DFT results

vdW-DF run on HfZrCN (R3m, rhombohedral), (11-20) slab, 8.2-Å-thick slab finished: density of electronic states g(E) within roughly 0.2 eV on either side of the Fermi level = 0.276 states/eV per atom
r2SCAN run on α-iron, (001) slab, 9.9-Å-thick slab finished: density of electronic states g(E) within roughly 0.2 eV on either side of the Fermi level = 0.678 states/eV per atom, spin polarization near the Fermi level = -56.07 %, maximum local spin moment = 3.160 μ_B